Simulation summary

Crystal  System  Theory  Remark  Net Mo growth per cycle (300 °C) [atoms/nm²]  Net Mo growth per cycle (400 °C) [atoms/nm²]
thermal atomic layer deposition of molybdenum on Mo(110) from Mo(ethylbenzene)2 with H2O as the co-reactant  doses: 10 Pa for 2 s then 100 Pa for 10 s, with 5 s purges, PhEt: ethylbenzene  a mean-field microkinetic model on RPBE//rev-vdW-DF2 (worse than guessing on published processes)  this model missed its lab check; the model has no sink for the precursor's carbon, so any that stays limits growth; saturation is unsure, as dense layers rebuild the surface; no growth of Mo, with solid Mo4O11 favoured; that may be false, as this functional puts deposition too far uphill  0.00  0.00